Calculated properties

Formula & Space group & Case & Method & Remark & Result \\
\hline
Sc$_{6}$RuN$_{4}$ & I4/mmm, no. 139 & - & r²SCAN & - & phonon-limited resistivity at 300 K along the best direction in r2SCAN 16.30 μΩ cm; ratio of the highest to the lowest resistivity by direction in r2SCAN 26.97; phonon-limited resistivity at 77 K by Ziman's formula in r2SCAN 1.78 μΩ cm; rise of the phonon-limited resistivity with temperature at 300 K in r2SCAN 0.453 % per K; Drude lifetime of the electrons at 300 K 23.3 fs; plasma energy in r2SCAN 2.96 eV \\
KSbSe$_{2}$ & C2/c, no. 15 & - & r2SCAN+rVV10 & - & density 4.12 g/cm³; cohesive energy 3.09 eV/atom \\
Ba$_{2}$AuO$_{4}$ & I4/mmm, no. 139 & - & r²SCAN & - & volume 16.4 Å³ per atom \\
GeWO$_{5}$ & I$\bar{4}$, no. 82 & - & r²SCAN & - & bulk modulus 184 GPa \\
Ca$_{2}$Ni & Pnma, no. 62 & - & r²SCAN & - & root-mean-square Fermi velocity 3.45 10⁵ m/s; plasma frequency along a 2.81 eV; plasma frequency along b 2.51 eV; plasma frequency along c 2.70 eV \\
Pb$_{4}$La$_{4}$Ti$_{7}$O$_{24}$ & Cmce, no. 64 & - & r2SCANh & - & net moment 0.00 μB per atom \\
(BF3)(SOClF)(CF4)2 & P1 & (010) surface & r2SCAN+D4 & - & surface energy 0.06 J/m² \\
LaEuSbTe & P4/mmm, no. 123 & - & r2SCANh & the magnetic order is undecided & net moment 0.00 μB per atom \\